DFT results

Within r2SCAN+rVV10, the reaction W-O + HF → W-F + H-O of one molecule with one W-O bond in amorphous WO3 (at one 1.71 Å bond picked for a low transition state, with the attacked W bonded to 5 O, and the leaving O to 1 W, in the product) (remark: a learned potential made the glass; other bonds change too; its cells are open ones, with large voids; the attacked bond doesn't fully break) is found to have an atoms-in-molecules (AIM) charge on the W undergoing attack of 3.06 e, a partial charge (Bader) on the leaving O of -1.11 e, a net Bader charge on the reacting molecule's F of -0.74 e and a Bader charge on the transferred H atom of 0.66 e.